Hg on the Si site (Hg(Si)) in 4H-SiC (P6_3mc) (4H polytype, charge -1, spin 1/2, on the hexagonal site of Si, about C1 symmetry, nucleus: Si with 4 C at 1.85 to 1.89 Å, 1.85 Å from the atom with the most spin) was studied in r2SCAN on HSE06 geometries, where its site spin magnetisation (Voronoi-cell integration) equals 0.008 electrons.

Within r2SCAN, a Ga atom (with a share of the trapped electrons; neighbours O at 1.87, 1.89 and 1.91 Å; nearest metal In at 2.67 Å; 1.78 Å from the defect) at an O vacancy (charge 0; the missing O was bonded to 1 In and 2 Ga; nearest metals In at 1.7 Å, Ga at 1.8 Å, Ga at 2.8 Å, Ga at 3.1 Å and In at 3.3 Å) in In-Ga-O in the amorphous phase (In:Ga at. ratio 1:2) (remark: a learned potential made the glass; includes a lasting rearrangement of the glass) is found to have a s-electron gain inside the atomic sphere vs. the same atom with no defect of 0.08.

Ta on Nb's site in amorphous NbN (mean over sites) was studied in PBEsol on r2SCAN geometries (remark: not checked against measurements; a learned potential made the glass), where its formation energy of the substitutional atom, bulk Ta and Nb references equals 0.07 eV.

Within RPBE, CrSi2 (P6222) (C40 structure, in tension along [2-1-10], other stresses relaxed) is found to have a Cauchy stress at 15% tensile strain of 28.6 GPa, a Cauchy stress at 17.5% tensile strain of 28.8 GPa and a Cauchy stress at 20% tensile strain of 28.1 GPa.

A recoil event initiated on the arsenic sublattice of AlAs (F-43m) (single 17.2 eV recoil along [0.17 -1 0.01] in a 144-atom cell at 0 K, 4-fold Al coordination, launched 48° from the vector to a bonded neighbour, initial line of flight passing 1.6 Å from the Al atom 4.4 Å ahead) was studied in HSE06 on r2SCAN geometries (remark: not checked against measurements), where its E_stored (relaxed defect configuration) equals 7.73 eV.

Hf on the Ga site paired with a missing Ga atom (Hf(Ga)–v(Ga)) in monoclinic Ga2O3 (Ga sites: CN = 4 to O, d_avg = 1.84 Å, and CN = 4 to O, d_avg = 1.84 Å, M = 1 μB (q = -1), 0 μB (q = -2), metastable at q = -1) was studied in r2SCAN (remark: it has rearranged away from the named sites; one charge is never the lowest (negative U); from an extrapolated curve; such values missed their lab check), where its Franck–Condon relaxation energy in charge state -1 after a vertical transition from charge state -2 equals 0.58 eV and its Huang–Rhys factor S for relaxation in charge state -1 from the geometry of charge state -2 equals 14.

2H-WSe2 (P63/mmc) with N on 1% of the Se sites (3.2×10²⁰ cm⁻³) (bulk layered crystal, periodic array of neutral dopants, at the undoped r2SCAN+rVV10 lattice, site symmetry 3m) was studied in r2SCAN+rVV10 (remark: not checked against measurements), where its interatomic distance from N averaged over its first nearest neighbors (1NN) equals 2.011 angstrom, its distance of N from the ideal lattice position equals 0.75 angstrom, its magnetic moment per impurity atom equals 0.73 μB and its mean nearest-neighbour distance at the substitution site in the pristine host equals 2.533 angstrom.

The recoil ejection of SiHCl2 from the surface of (110)-oriented Si slab with one Si-H bond per top atom, to which 3.2 HCl per nm² is then added (SiHCl2 recoiling as a unit along the outward normal, bound to the surface by 1 Si–Si bond, its Si initially 1.43 Å below the uppermost atom, 1.25 nm² supercell at 0 K) was studied in RPBE on r2SCAN geometries (remark: the same calculation in r2SCAN missed its lab check on differences between elements' cohesive energies), where its frozen-fragment dissociation energy for loss of neutral SiHCl2 equals 2.28 eV.